DFT results

We ran band alignment (HSE06, as a correction to r2SCAN) on a (11-20)-oriented surface of rhombohedral strontium nickel fluoride (SrNiF₆) (R-3m, no. 166) (against: water) and found that its energy difference EC − E(H⁺/H₂) at pH 7 (HSE06, vacuum scale) is -2.99 eV, its VBM offset below the O₂/H₂O redox level at pH 7 (HSE06) is 5.69 eV and its limiting driving force for water splitting at pH 7 (HSE06) is -2.99 eV.
When the cubic Ba₂GaSbO₆(100) surface (Fm-3m, no. 225) (against: water) is calculated with band alignment (HSE06, as a correction to r2SCAN+rVV10), the energy difference EC − E(H⁺/H₂) at pH 7 (HSE06, vacuum scale) is 0.47 eV, the VBM offset below the O₂/H₂O redox level at pH 7 (HSE06) is 0.56 eV and the limiting driving force for water splitting at pH 7 (HSE06) is 0.47 eV.